{"compound": "tetragonal TaCo₂B₂", "space_group": "I4/mmm, no. 139", "system": "-2.25% biaxial strain parallel to (110)", "method": "HSE03", "density of states within about 0.2 eV of the Fermi energy [states/eV per atom]": 0.341, "ΔE vs. the undeformed cell [meV atom⁻¹]": 22.96, "direction-averaged in-plane stress σip (positive for tension) [GPa]": -18.09}
{"compound": "cubic ScCo₂Pb", "space_group": "Fm3̄m, no. 225", "method": "v2-sregTM", "density of states within about 0.2 eV of the Fermi energy [states/eV per atom]": 0.407, "Fermi-surface average of vF [10⁵ m/s]": 4.425, "near-EF spin polarization [%]": 45.74, "maximum atom-resolved spin moment [μ_B]": 0.786}
{"compound": "CuAg2Pd", "space_group": "I4/mmm", "method": "r2SCAN", "density of states within about 0.2 eV of the Fermi energy [states/eV per atom]": 0.284}
{"compound": "orthorhombic GeNb₃C₃Sn", "space_group": "Pmm2, no. 25", "method": "r2SCAN+SOC", "density of states within about 0.2 eV of the Fermi energy [states/eV per atom]": 0.466}
{"compound": "orthorhombic TiNbRu₃Ga", "space_group": "Amm2, no. 38", "system": "ε_[001] = -1.5%, uniaxial", "method": "vdW-DF2", "density of states within about 0.2 eV of the Fermi energy [states/eV per atom]": 0.245, "ΔE vs. the undeformed cell [meV atom⁻¹]": 2.332, "uniaxial stress σ (positive in tension) [GPa]": -2.962}
{"compound": "tetragonal La₂Ru₂GeSi", "space_group": "P4mm, no. 99", "system": "pressure: 8 GPa", "method": "LDA", "density of states within about 0.2 eV of the Fermi energy [states/eV per atom]": 0.740}
{"compound": "rhombohedral Sb₃Se₂", "space_group": "R3̄m, no. 166", "method": "r2SCAN+SOC", "density of states within about 0.2 eV of the Fermi energy [states/eV per atom]": 0.592}
{"compound": "orthorhombic WVC₂", "space_group": "Pmm2, no. 25", "method": "LDA", "density of states within about 0.2 eV of the Fermi energy [states/eV per atom]": 0.719, "Fermi-surface average of vF [10⁵ m/s]": 3.109}
{"compound": "InYAuAg", "space_group": "F-43m", "method": "HSEsol", "density of states within about 0.2 eV of the Fermi energy [states/eV per atom]": 0.284}
{"compound": "tetragonal NiMgZn₅", "space_group": "P4/mmm, no. 123", "method": "PBEsol", "density of states within about 0.2 eV of the Fermi energy [states/eV per atom]": 0.361}
{"compound": "cubic Y₃FeSb", "space_group": "Pm3̄m, no. 221", "method": "optB88-vdW", "density of states within about 0.2 eV of the Fermi energy [states/eV per atom]": 1.083, "Hill shear modulus [GPa]": 27.18, "VRH Young's modulus [GPa]": 70.85, "ν (Hill average)": 0.303, "longitudinal sound velocity vl (polycrystalline) [km s⁻¹]": 4.135, "aggregate shear-wave velocity VS [km s⁻¹]": 2.197}
{"compound": "tetragonal Mg₂Y₃Sc", "space_group": "P4/mmm, no. 123", "method": "r2SCAN", "density of states within about 0.2 eV of the Fermi energy [states/eV per atom]": 1.368}
{"compound": "NbAgCo3Ni", "space_group": "R3m", "system": "-0.75% biaxial strain in the (0001) plane", "method": "r2SCAN", "density of states within about 0.2 eV of the Fermi energy [states/eV per atom]": 0.784, "near-EF spin polarization [%]": -30.01, "maximum atom-resolved spin moment [μ_B]": 1.644, "ΔE vs. the undeformed cell [meV atom⁻¹]": 1.850, "direction-averaged in-plane stress σip (positive for tension) [GPa]": -3.195}
{"compound": "YV2Ga2", "space_group": "I4/mmm", "method": "HSE06", "density of states within about 0.2 eV of the Fermi energy [states/eV per atom]": 0.737}
{"compound": "orthorhombic Ge₂SiC", "space_group": "Pmm2, no. 25", "system": "+3% biaxial (001) strain at constant perpendicular cell length", "method": "WC", "density of states within about 0.2 eV of the Fermi energy [states/eV per atom]": 0.224, "Fermi-surface average of vF [10⁵ m/s]": 8.679}
{"compound": "1T-TaTe₂", "space_group": "P3̄m1, no. 164", "method": "LDA (VWN)", "density of states within about 0.2 eV of the Fermi energy [states/eV per atom]": 0.659, "Fermi-surface average of vF [10⁵ m/s]": 4.679}
{"compound": "tetragonal Co₂HfSi₂", "space_group": "I4/mmm, no. 139", "system": "+2% biaxial strain parallel to (110)", "method": "HSE06", "density of states within about 0.2 eV of the Fermi energy [states/eV per atom]": 0.292, "ΔE vs. the undeformed cell [meV atom⁻¹]": 14.25, "direction-averaged in-plane stress σip (positive for tension) [GPa]": 8.580}
{"compound": "tetragonal Zr₂WNi", "space_group": "P4/mmm, no. 123", "method": "r2SCAN", "density of states within about 0.2 eV of the Fermi energy [states/eV per atom]": 0.823, "Fermi-surface average of vF [10⁵ m/s]": 3.871}
{"compound": "trigonal Lu₃N₂", "space_group": "P3̄m1, no. 164", "system": "lattice parameters set to Sc₃N₂ values", "method": "r2SCAN", "density of states within about 0.2 eV of the Fermi energy [states/eV per atom]": 0.245, "free-carrier plasma energy averaged over all directions [eV]": 3.810, "ωp (basal plane) [eV]": 4.424, "ωp ∥ c [eV]": 2.100, "(ρλ)_avg over directions [10⁻¹⁶ Ω m²]": 19.55, "in-plane ρ0 × λ (⊥ c) [10⁻¹⁶ Ω m²]": 14.44}
{"compound": "Zr4AuZn3", "space_group": "P4/mmm", "method": "BLYP", "density of states within about 0.2 eV of the Fermi energy [states/eV per atom]": 0.651}
{"compound": "cubic SnPd₂Cu", "space_group": "Fm3̄m, no. 225", "method": "WC", "density of states within about 0.2 eV of the Fermi energy [states/eV per atom]": 0.390, "Fermi-surface average of vF [10⁵ m/s]": 9.030}
{"compound": "tetragonal TiNbZn₂", "space_group": "P4/mmm, no. 123", "system": "ε_[100] = +2%, uniaxial", "method": "r2SCAN", "density of states within about 0.2 eV of the Fermi energy [states/eV per atom]": 0.618, "Fermi-surface average of vF [10⁵ m/s]": 4.153, "ΔE vs. the undeformed cell [meV atom⁻¹]": 2.550, "uniaxial stress σ (positive in tension) [GPa]": 2.702}
{"compound": "Ti6Sn2O", "space_group": "Fm-3m", "method": "r2SCAN", "density of states within about 0.2 eV of the Fermi energy [states/eV per atom]": 1.231}
{"compound": "WFe3Si2", "space_group": "P4/mmm", "system": "-0.75% uniaxial strain along [100]", "method": "PBEsol", "density of states within about 0.2 eV of the Fermi energy [states/eV per atom]": 0.549, "ΔE vs. the undeformed cell [meV atom⁻¹]": 0.892, "uniaxial stress σ (positive in tension) [GPa]": -3.281}